Calculated properties

HCOOH adsorbate on Mo(111) by r2SCAN+rVV10//rev-vdW-DF2 (remark: the same calculation in rev-vdW-DF2 missed its lab check on binding energies) → harmonic Gibbs free energy of adsorption at 10 Pa and 200 °C -0.73 eV, harmonic Gibbs free energy of adsorption at 10 Pa and 300 °C -0.47 eV, harmonic Gibbs free energy of adsorption at 10 Pa and 400 °C -0.21 eV
surface-bound CH2NH on (10-11)-oriented hexagonal MoSi2 with silicon termination by optB88-vdW//rev-vdW-DF2 (remark: the same calculation in rev-vdW-DF2 missed its lab check on binding energies) → harmonic Gibbs free energy of adsorption at 10 Pa and 200 °C -0.71 eV, harmonic Gibbs free energy of adsorption at 10 Pa and 300 °C -0.43 eV, harmonic Gibbs free energy of adsorption at 10 Pa and 400 °C -0.15 eV